First-principles data

| Formula | Space group | System | Functional | Surface energy [J/m²] |
|---|---|---|---|---|
| CdInAlSe4 | I-4, No. 82 | (1 0 0) facet | r2SCAN+rVV10 | 0.6 |